{"formula": "Hf3Zn", "sg": "P4/mmm, no. 123", "xc": "PBEsol", "mean density of states in a window of roughly ±0.2 eV centred on EF [states/eV per atom]": 0.980, "average vF [10⁵ m/s]": 3.129, "VRH shear modulus G [GPa]": 52.41, "VRH-averaged elastic modulus E [GPa]": 136.6, "elastic stiffness coefficient c11 [GPa]": 183.3, "elastic stiffness coefficient c12 [GPa]": 63.45}
{"formula": "Ti6Si2As", "sg": "P-62m", "xc": "LDA", "mean density of states in a window of roughly ±0.2 eV centred on EF [states/eV per atom]": 0.430}
{"formula": "CrB3", "sg": "R-3m, no. 166", "case": "with the lattice vectors of ReB3", "xc": "LDA", "remark": "doubtful: the average over energy may be far from the value at the Fermi level itself, and can even change the other way", "mean density of states in a window of roughly ±0.2 eV centred on EF [states/eV per atom]": 0.387}
{"formula": "MgZn2SbS4", "sg": "I-42m, no. 121", "xc": "LDA", "mean density of states in a window of roughly ±0.2 eV centred on EF [states/eV per atom]": 0.735}
{"formula": "TiHfCN", "sg": "I-4m2", "xc": "r2SCAN+SOC", "mean density of states in a window of roughly ±0.2 eV centred on EF [states/eV per atom]": 0.291}
{"formula": "V2MoTe6", "sg": "C2/m", "xc": "LDA", "remark": "doubtful", "mean density of states in a window of roughly ±0.2 eV centred on EF [states/eV per atom]": 0.432}
{"formula": "Pb4SiGe5", "sg": "Cm, no. 8", "xc": "r2SCAN+SOC", "mean density of states in a window of roughly ±0.2 eV centred on EF [states/eV per atom]": 0.104}
{"formula": "La2ZnGa3Al4", "sg": "P-4m2, no. 115", "xc": "r2SCAN+SOC", "mean density of states in a window of roughly ±0.2 eV centred on EF [states/eV per atom]": 0.391}
{"formula": "Zr2Al", "sg": "I4/mcm, no. 140", "case": "+4.5% uniaxial deformation along [100]", "xc": "r2SCAN", "mean density of states in a window of roughly ±0.2 eV centred on EF [states/eV per atom]": 1.116, "strain-induced change in total energy [meV per atom]": 11.69, "applied uniaxial stress (σ > 0 for tension) [GPa]": 4.138}
{"formula": "MgTaAu2", "sg": "Pmmm, no. 47", "case": "with the lattice vectors of MgTaIr2", "xc": "HSE06", "mean density of states in a window of roughly ±0.2 eV centred on EF [states/eV per atom]": 0.454, "average vF [10⁵ m/s]": 6.005}
{"formula": "WHfSi2", "sg": "P21/m, no. 11", "xc": "r2SCAN+SOC", "mean density of states in a window of roughly ±0.2 eV centred on EF [states/eV per atom]": 0.279}
{"formula": "Sc3Ni2Cd", "sg": "P4/mmm, no. 123", "xc": "HSE06", "mean density of states in a window of roughly ±0.2 eV centred on EF [states/eV per atom]": 0.519, "VRH shear modulus G [GPa]": 43.86, "VRH-averaged elastic modulus E [GPa]": 112.9, "elastic stiffness coefficient c11 [GPa]": 160.3, "elastic stiffness coefficient c12 [GPa]": 70.70, "elastic stiffness coefficient c13 [GPa]": 53.72}
{"formula": "Si3Te4", "sg": "R-3m", "case": "on the lattice of Ge3Te4", "xc": "r2SCAN+rVV10", "remark": "doubtful", "mean density of states in a window of roughly ±0.2 eV centred on EF [states/eV per atom]": 0.459}
{"formula": "Ga3Al2Bi5", "sg": "I-4m2, no. 119", "xc": "LDA", "mean density of states in a window of roughly ±0.2 eV centred on EF [states/eV per atom]": 0.049}
{"formula": "Nb6MoZn", "sg": "I4/mmm, no. 139", "xc": "SG4", "mean density of states in a window of roughly ±0.2 eV centred on EF [states/eV per atom]": 1.065}
{"formula": "TaGe", "sg": "I41md, no. 109", "case": "with the lattice vectors of TaP", "xc": "HISS", "mean density of states in a window of roughly ±0.2 eV centred on EF [states/eV per atom]": 0.579, "average vF [10⁵ m/s]": 3.118}